DFT results

| formula | space group | method | result |
|---|---|---|---|
| ZnRb3Br5 | Pnma | r²SCAN+rVV10 | hole mass (along c) 2.5 m_e; hole mass (along a) 9.5 m_e; hole mass (along b) 12 m_e |
| Zn3Cr4P6O24 | P-1 | hybrid DFT (HSE06) | calculated band gap 4.4 eV |
| gallium(II) sulfide | R-3m | r²SCAN + spin-orbit coupling | valence spin splitting 0.00 meV; valence spin splitting coefficient α 0.00 eV Å; conduction spin splitting 0.00 meV; conduction spin splitting coefficient α 0.00 eV Å |
| Mn3Nb2Zr | P4/mmm | DFT (r2SCAN) | reflectance (450 nm) 46 %; reflectance (550 nm) 49 %; reflectance (633 nm) 52 %; reflectance (650 nm) 53 % |